InP in No. 216, Si substituting for P at the In core of the Lomer edge dislocation, Burgers vector 1/2⟨110⟩, line along ⟨110⟩, glide plane (001), core structure: 5/7 ring, one defect per 16.7 Å of line
functional: DFT (r2SCAN)
remark: not checked against measurements; includes the potential of a charged line, which depends on the cell; the crystal between the cell's cores is strongly sheared
+1/0 charge-state transition energy at the dislocation core, referenced to the bulk valence band edge: 0.45 eV
0/-1 charge-state transition energy at the dislocation core, referenced to the bulk valence band edge: 0.51 eV

H-covered diamond(001)-2×1, reaction SiH3(g) + H* → SiH4(g) (abstraction by a radical) at a surface C atom, 1.01 nm² cell
functional: ωB97M-V//r2SCAN+rVV10 with a CCSD(T) cluster correction
remark: r2SCAN+rVV10 missed its lab check on barriers
barrier height referenced to the adsorbed state: 0.90 eV
transition-state energy relative to the separated reactants: 0.71 eV
activation energy of the reverse reaction starting from the adsorbed products: 0.30 eV
overall kinetic barrier for reaction and desorption (largest cumulative climb between any state and a later one): 0.90 eV

monoclinic ZrO2 in No. 14, C atom occupying an O lattice site next to a Nb atom occupying a Zr lattice site, charge -1, on the O site with 4 Zr at 2.15 to 2.27 Å, atom: O with 2 Zr at 2.02 to 2.04 Å and 1 Nb at 2.28 Å, 2.3 Å from the defect
functional: DFT (r2SCAN)
ground-state Bader charge of O: -1.29 e
Δq_Bader(O) relative to the pristine bulk: 0.01 e

amorphous oxide with a metal composition of In:Ga:Zn = 1:2:1, O atom (neighbours Zn at 1.94 Å (which has 4 O), Ga at 1.98 Å (5 O), Zn at 2.08 Å (4 O), Ga at 2.15 Å (5 O); 2.52 Å from the defect) at an O vacancy (charge +2; the missing O was bonded to 1 In and 2 Zn; nearest metals Zn at 2.0 Å, In at 2.0 Å, Zn at 2.1 Å, Ga at 3.5 Å and In at 3.7 Å)
functional: LAK ΔSCF on r2SCAN geometries
remark: not checked against measurements; a learned potential made the glass; includes a lasting rearrangement of the glass; without the cell's charged background, about 0.2 eV higher per unit of positive charge
XPS chemical shift ΔE_b of the O 1s level relative to its mean in the defect-free film: 0.36 eV